r²SCAN gives Al3LaCaO7 in #4 an electron DOS mass mde of 0.55 m_e, a CB effective density of states at 300 K of 1e+19 per cm³, a ΔE to next CB of 0.59 eV, an effective mass (holes) of 6.6 m_e, an effective hole mass for density of states calculations of 8.1 m_e and a hole effective density of states (Nv) at 300 K of 5.8e+20 per cm³.